DFT results

A neutral Cu interstitial in CuGaCr4S8 (F-43m) (28-atom cell, from the pure elements) was studied in SOGGA11 (remark: not the ground state; doubtful: it includes the strain energy of another functional's geometry), where its E_f equals 1.29 eV.
A neutral Ir-on-Ta antisite in TaNb2Ir (P42/mmc) (32-atom cell, from the pure elements) was studied in PBEsol, where its E_f equals -0.06 eV.
Within r2SCAN, the (100) surface of In3AsSSe2 (Pmn21) (4.1 Å film) is found to have an E_surf of 0.36 J/m².
Cu₂ZnGeS₂Te₂ (P1, #1) was studied in MS2, where its calculated band gap Eg equals 0.29 eV.
Within PBEsol+DMFT, a neutral tin-on-iron antisite defect (Sn_{Fe}) in MnFe₂Sn (R-3m, #166) (supercell of 32 atoms) is found to have a largest lasting magnetic moment of any d shell in the paramagnetic regime of 3.069 μB and a largest instantaneous d-shell magnetic moment of 3.322 μB.
Within r2SCAN+SOC, Hf2GaC (R3m) is found to have a near-Fermi-level density of states (DOS, window half-width ≈ 0.4 eV) of 0.292 states/eV per atom.
Within PBEsol, a chromium substitutional on silicon (Cr_{Si}) (site 2 of 3) in HP2-SiS₂ (on 1 of 12 sublattice sites) is found to have a lattice parameter a of 7.327 Å, a unit cell dimension b of 7.492 Å, a lattice constant c of 14.84 Å, an average distance from the dopant site to its 4 nearest neighbors of 2.178 Å and a volume change per atom of 0.415 %.
Within HSE06, Y2Sc2Cu4O4Te3Se (I4mm) is found to have a calculated band gap Eg of 1.48 eV.
The (1 1 0) facet of TiVRhGa (F-43m, #216) (thickness t = 4.3 Å) was studied in r2SCAN+D3(BJ)-ATM, where its near-Fermi-level density of states (DOS, window half-width ≈ 0.2 eV) equals 0.604 states/eV per atom, its spin polarization P close to the Fermi level equals 49.03 % and its maximum local spin moment equals 2.370 μB.
Within N12, an iridium substitutional on strontium (Ir_{Sr}) in antiferrodistortive SrTiO₃ (on 1 of 8 sublattice sites) (remark: doubtful: it includes the strain energy of another functional's geometry) is found to have a substitution energy of 10.73 eV.
Within OFR2, the (010) surface of Ag5SnSe6 (C2/m) (17.3 Å film) is found to have a WF of 4.93 eV.
A strontium substitutional on barium (Sr_{Ba}) in cubic BaSi₂ (on 1 of 16 sublattice sites) was studied in HSE06 (remark: doubtful: it includes the strain energy of another functional's geometry), where its substitution energy equals 0.08 eV.